Computed values

Task: estimate the r²SCAN+rVV10 on rescaled rev-vdW-DF2 geometries result for an interstitial P atom beneath the Ir(100) surface (1.7 phosphorus atoms per nm², in the most stable of the sites lying up to 2.15 Å under the surface) (remark: the same calculation in rev-vdW-DF2 missed its lab check on pure metals; the real surface reconstructs, unlike this one; a host atom moved far off its site; reference state: not fully relaxed).
Answer: energy with respect to surface-adsorbed P 3.14 eV